Calculated properties

Cu2AlGeTe4 (I-42m) was studied in r2SCAN+rVV10, where its absorption cross section per unit volume of a small sphere in water from 400 to 700 nm equals 7.4 μm²/μm³ and its absorption cross section per unit volume of a small sphere in water from 700 to 1350 nm equals 4.1 μm²/μm³.

Within r2SCAN shifted to the HSE06 gap, BaSrRu<sub>2</sub>O<sub>8</sub> (barium strontium ruthenium oxide) (R-3) is found to have a long-wavelength refractive index of 2.06, a high-frequency dielectric constant of 4.23, a refractive index at a wavelength of 589 nm of 2.16, an optical birefringence (λ → ∞) of 0.032, an optical birefringence at 589 nm of 0.022 and an energy at which direct absorption first reaches 1 per micrometre of 2.63 eV.

Within r2SCAN+U+rVV10, Tutton salt (NH<sub>4</sub>)<sub>2</sub>Be<sub>2</sub>NiF<sub>8</sub>·6H<sub>2</sub>O is found to have a N<sub>v</sub> at 300 K of 7.9e+20 cm^-3, a ΔE to next VB (same spin) of 0.00 eV and an energy spacing ΔE between the α- and β-spin valence-band tops of 0.37 eV.

Fr<sub>2</sub>MnVS<sub>4</sub> (francium manganese vanadium sulfide) (C2/c) was studied in r2SCAN+rVV10, where its V–S nearest-neighbor distance equals 2.20 angstrom, its Mn–S nearest-neighbor distance equals 2.35 angstrom and its Fr–S nearest-neighbor distance equals 3.55 angstrom.

KMgNiIO6 (P312) was studied in r2SCAN, where its valence-band hole effective mass within the ab plane equals 5.8 m0.

MgPt<sub>2</sub>Sn<sub>2</sub> intermetallic (Pmmn) was studied in r2SCAN, where its orbital-resolved DOS at E<sub>F</sub> for Pt 5d (eV⁻¹ per Pt atom) equals 0.21, its orbital-resolved DOS at E<sub>F</sub> for Sn 5s (eV⁻¹ per Sn atom) equals 0.069 and its orbital-resolved DOS at E<sub>F</sub> for Sn 5p (eV⁻¹ per Sn atom) equals 0.31.

Within r2SCAN+rVV10 shifted to the HSE06 gap, BaSrAuAs (barium strontium gold arsenide) (F-43m) is found to have a long-wavelength refractive index of 4.03, a high-frequency dielectric constant of 16.2, a refractive index at a wavelength of 589 nm of 2.96, an energy at which direct absorption first reaches 1 per micrometre of 1.25 eV, a computed absorption onset relative to the band gap of 0.40 eV and an energy at which direct absorption first reaches 10 per micrometre of 1.28 eV.

Nb<sub>6</sub>Mo<sub>5</sub>Rh intermetallic (Immm) was studied in r2SCAN, where its spectral width of the hyperbolic regime equals 0.00 eV and its average interband ε₂ between 800 and 2500 nm equals 59.